Formula & Space group & Case & Theory & Mean electron mass [electron masses] \\
\hline
triclinic C9Fe3O9Te2 & P-1, triclinic & at 1 GPa & rMS-RPBEl & 4.18 \\